Calculated properties

r2SCAN predicts that Si on In's site next to a vacancy of O in bixbyite In2O3 [Ia-3] (charge +3, on the In site with 6 O at 2.13 to 2.23 Å) has a Q_O (Bader, single atom at r = 1.4 Å from the defect centre) of -1.49 e, a Q_O (Bader, single atom at r = 1.7 Å from the defect centre) of -1.48 e, a Q_O (Bader, single atom at r = 1.9 Å from the defect centre) of -1.46 e, an average partial charge from Bader analysis of 3 indium atoms 2.7 Å away from the defect center of 1.88 e, a Q_O (Bader, single atom at r = 2.8 Å from the defect centre) of -1.50 e and an average partial charge from Bader analysis of 2 oxygen atoms 3.1 Å away from the defect center of -1.25 e.
r2SCAN predicts that Ni migration by the vacancy mechanism in Ta2C [P-3m1] (on Ta's site, paired with a vacancy of Ta) has a Bader charge on Ni at the saddle point of -0.03 e, a magnetic moment of Ni at the transition state of 0.0 μ_B, a V_rel (saddle point) of -4.7 Å3, a minimum Ni-C distance at the transition state of 2.03 angstrom and a minimum Ni-Ta distance at the transition state of 2.53 angstrom.
B3LYP-D4/C-PCM with no outer waters predicts that [HfF₂(OH)₃(H₂O)]⁻ dissolved in water (singlet state, octahedral geometry) has a highest harmonic vibrational frequency of 3850 cm⁻¹.
r2SCAN gives the hcp Ru(0001) / Os2Al3-type Os2Al3(110) junction (listed from the bottom up, matched at 15:3 surface cells, strained by up to 1.3%, each crystal's close-packed rows turned from the last one's by 26°) (remark: an idealized interface) an interlayer separation at the Ru/Os₂Al₃ interface, Ru underneath of 2.31 angstrom, a minimum Ru–Al distance across the lower Ru/upper Os₂Al₃ interface of 2.46 angstrom and a minimum Ru–Os distance across the lower Ru/upper Os₂Al₃ interface of 2.52 angstrom.